At the PBEsol level, scheelite-type BaMoO4 (I41/a) (-3% uniaxial strain along [100]) (remark: doubtful) shows an electron effective mass of 2.40 m0. At the r2SCAN level, Ag3PSe4 (Pmn21, no. 31) (+3% equibiaxial strain in (001)) shows an electron effective mass of 0.18 m0.